DFT results

Q: What does r2SCAN meta-GGA give for monoclinic Al3C3Mn4Ti2 (space group C2/c)?
A: The elastic stiffness constant C44 is 112 GPa, the elastic stiffness constant C55 is 114 GPa, the elastic stiffness constant C66 is 116 GPa, the elastic stiffness constant C15 is 0.0 GPa, the elastic stiffness constant C25 is -1.4 GPa and the elastic stiffness constant C35 is 1.5 GPa.